Computed values

Calculations on tetragonal Ni₄(PO₄)₃ (space group I4̄2d) with hybrid DFT (HSE06) yield a theoretical band gap in one spin channel of 5.23 eV.
With r²SCAN+rVV10, we obtain for triclinic C₁₇H₁₀F₄N₂ (space group P1̄) an average Bader volume of C of 9.4 Å3, an average Bader volume of H of 6.4 Å3, an average Bader volume of N of 13.3 Å3 and an average Bader volume of F of 14.7 Å3.
With DFT (r2SCAN), we obtain for trigonal Cs₃TlTe₂O₈ (space group P3̄m1) an average Bader charge of Cs of 0.89 e, an average Bader charge of Tl of 0.88 e, an average Bader charge of Te of 3.08 e and an average Bader charge of O of -1.21 e.
With DFT (r2SCAN), we obtain for MgZn2-type YbCd₂ an absorptive part of the interband relative permittivity at 3 eV of 5.8 and an absorptive part of the interband relative permittivity at 5 eV of 4.8.
Calculations on tetragonal TaNbWMn (space group P4mm) with DFT (r2SCAN) yield a plasma energy ħω_p of 6.06 eV, a root mean square (RMS) electron velocity on the Fermi surface of 6.11 ×10⁵ m/s, a ρλ of 8.90 ×10⁻¹⁶ Ω m², a smallest principal plasma frequency of 5.79 eV, a highest plasma frequency ω_p in any direction of 6.19 eV and an electrical resistivity times electron mean free path (ρ·λ) for transport along the best axis of 8.45 ×10⁻¹⁶ Ω m².
Calculations on trigonal NaLi₂CeSb₂ (space group P3̄m1) with DFT (r2SCAN) yield an average Bader charge of Na of 0.79 e, an average Bader charge of Li of 0.86 e, an average Bader charge of Ce of 1.58 e and an average Bader charge of Sb of -2.04 e.
Calculations on hexagonal Ca₂Mo₃O₈ (space group P6₃mc) with r²SCAN+U yield an average Bader volume of Ca of 12.6 Å3, an average Bader volume of Mo of 11.6 Å3 and an average Bader volume of O of 14.9 Å3.
Calculations on orthorhombic Yb₂PdGe₆ (space group Amm2) with DFT (r2SCAN) yield a plasma energy ħω_p of 3.74 eV, a root mean square (RMS) electron velocity on the Fermi surface of 4.27 ×10⁵ m/s, a ρλ of 17.1 ×10⁻¹⁶ Ω m², a smallest principal plasma frequency of 1.92 eV, a highest plasma frequency ω_p in any direction of 4.40 eV and an electrical resistivity times electron mean free path (ρ·λ) for transport along the best axis of 12.5 ×10⁻¹⁶ Ω m².
With r²SCAN+rVV10, we obtain for triclinic C₁₂H₁₇BO₄S (space group P1̄) a C 2p orbital occupancy per atom of 2.8, an occupied C 2p band centre relative to the VBM of -5.04 eV, a H 1s orbital occupancy per atom of 0.7, an occupied H 1s band centre relative to the VBM of -5.09 eV, a B 2p orbital occupancy per atom of 1.3 and an occupied B 2p band centre relative to the VBM of -5.16 eV.
With DFT (r2SCAN), we obtain for tetragonal Cu₂MnInS₄ (space group I4̄2m) a Fermi-level DOS projected onto Cu 3d orbitals (per eV per Cu atom) of 0.58, a Fermi-level DOS projected onto Mn 3d orbitals (per eV per Mn atom) of 0.32, a Fermi-level DOS projected onto In 5s orbitals (per eV per In atom) of 0.009, a Fermi-level DOS projected onto In 5p orbitals (per eV per In atom) of 0.035 and a Fermi-level DOS projected onto S 3p orbitals (per eV per S atom) of 0.39.
With DFT (r2SCAN), we obtain for SrAu2InAl (space group I-4m2) a Re ε_r at 633 nm wavelength of -10 and an absorptive part ε_2 of the complex permittivity for 633 nm light of 19.
With DFT (r2SCAN), we obtain for tetragonal MgCuAgAu (space group P4/nmm) an absorption cross section per unit volume of a small sphere in water from 400 to 700 nm of 33 μm²/μm³ and an absorption cross section per unit volume of a small sphere in water from 700 to 1350 nm of 1.5 μm²/μm³.